O4 Pb2 Sn1 (P1) by LDA -> E_mix (ref. Sn3O4 and Pb3O4, both P21/c) -45.23 meV atom⁻¹